First-principles data

- SbSe [C2/m, No. 12], nanosheet, 1 layer: rev-vdW-DF2 cleavage energy 0.37 J/m²
- Ca2SCl2 [R-3m], sheet, 1 layer: r²SCAN+D3(BJ) cleavage energy 0.19 J/m²
- manganese ditelluride [P3̄m1, No. 164], nanosheet, 3 layers: r²SCAN+rVV10 cleavage energy 0.45 J/m²
- TaOI₂ [C2/m, No. 12], nanosheet, 1 layer: PET-MAD-S 1.6+D3(BJ) (machine-learned potential) cleavage energy 0.29 J/m²
- GeBi₂S₄ [R3̄m, No. 166], nanosheet, 2 layers: r²SCAN+rVV10 cleavage energy 0.29 J/m²
- HfTeSe₄ [C2/m, No. 12], nanosheet, 1 layer: HSE06+D3 cleavage energy 0.23 J/m²
- HfVS₂Se₂ [Cm, No. 8], nanosheet, 1 layer: r²SCAN+D3(BJ) cleavage energy 0.38 J/m²
- ZrP₂O₆F₂ [P3̄m1, No. 164], nanosheet, 3 layers: vdW-DF2 cleavage energy 0.45 J/m²